Calculated properties

Q: What does r2SCAN+rVV10 give for ZnLa3Cl3 (space group Pm-3m)?
A: The mass per unit volume is 4.69 g/cm3, the energy above the lowest-energy combination of other phases is -12 meV atom⁻¹, the cohesive energy is 4.39 eV/atom and the density of states at the Fermi energy is 0.22 per eV per atom.